| compound | symmetry | system | method | remark | highest phonon wavenumber at q = 0 (without LO–TO splitting) [1/cm] |
|---|---|---|---|---|---|
| SrNi2Ag3 | P6/mmm | - | DFT-PBEsol | without LO-TO splitting | 242 |
| WSiC2 | No. 156 | +1.5% (0001) biaxial strain | PET-OMat-S (machine-learned potential) | without LO-TO splitting | 736 |